Calculated properties

Mg3La4Y [P4/mmm] by OFR2 => mean density of states in a window of roughly ±0.4 eV centred on EF 1.242 states/eV per atom
Zr2PtNi3Si4 [P-4m2, No. 115], neutral Si antisite on the Pt site, supercell of 40 atoms by vdW-DF2 => mean density of states in a window of roughly ±0.4 eV centred on EF 0.422 states/eV per atom
L12 TiPd3 by HSE06 (remark: doubtful: the average over energy may be far from the value at the Fermi level itself, and can even change the other way) => mean density of states in a window of roughly ±0.4 eV centred on EF 0.366 states/eV per atom
Ta3B2 [P4/mbm], Fe substituting for Ta (12-fold site), 1 in 18 by r²SCAN => mean density of states in a window of roughly ±0.4 eV centred on EF 0.280 states/eV per atom, DOS spin polarization near EF 5.05 %, net spin magnetic moment per cell 2.299 Bohr magnetons, largest single-site spin moment (m_max) 2.435 Bohr magnetons
BaSrRh6Zn4 [P6/mmm, No. 191] by LDA (VWN) => mean density of states in a window of roughly ±0.4 eV centred on EF 1.110 states/eV per atom
HfTiNb2Co2Si4 [Cm, No. 8] by HSE06 => mean density of states in a window of roughly ±0.4 eV centred on EF 0.388 states/eV per atom, excess enthalpy over a mechanical mixture of C2/m HfNbCoSi2 and C2/m TiNbCoSi2 4.787 meV atom⁻¹
MgV2O4 [P3m1, No. 156], Sn atom occupying a vanadium lattice site (site 6 of 6), 1-in-12 replacement by PBEsol => mean density of states in a window of roughly ±0.4 eV centred on EF 0.563 states/eV per atom, DOS spin polarization near EF 68.33 %, net spin magnetic moment per cell 20.05 Bohr magnetons, largest single-site spin moment (m_max) 1.490 Bohr magnetons
PtZn3 [Pm-3m, No. 221], neutral interstitial H atom, supercell of 32 atoms by MGGAC => mean density of states in a window of roughly ±0.4 eV centred on EF 0.244 states/eV per atom
Ca2Zn2SiGe [P-6m2, No. 187] by r2SCAN+SOC (remark: doubtful: the average over energy may be far from the value at the Fermi level itself, and can even change the other way) => mean density of states in a window of roughly ±0.4 eV centred on EF 0.240 states/eV per atom
SrMg5 [P4/mmm, No. 123] by MS-PBEl => mean density of states in a window of roughly ±0.4 eV centred on EF 0.491 states/eV per atom
PdTeI [P42/mmc, No. 131] by HSE06 (remark: doubtful) => mean density of states in a window of roughly ±0.4 eV centred on EF 0.220 states/eV per atom
LaN2 [I4/mmm] by LAK => mean density of states in a window of roughly ±0.4 eV centred on EF 0.585 states/eV per atom
Ba2SrGe6 [Immm, No. 71], La atom occupying a Sr lattice site, 1-in-4 replacement by HSE06 => mean density of states in a window of roughly ±0.4 eV centred on EF 0.218 states/eV per atom
TiAl2 [I41/amd], Ge substituting for Al (next to 6 Al and 6 Ti), 1 in 16 by r²SCAN => mean density of states in a window of roughly ±0.4 eV centred on EF 0.438 states/eV per atom
HfZr12Al3 [P4/mmm, No. 123], neutral Al vacancy (site 2 of 2), supercell of 32 atoms by PBEsol => mean density of states in a window of roughly ±0.4 eV centred on EF 1.098 states/eV per atom
D019 MoIr3, In atom occupying a Mo lattice site, doped with 25% indium by PBEsol => mean density of states in a window of roughly ±0.4 eV centred on EF 0.549 states/eV per atom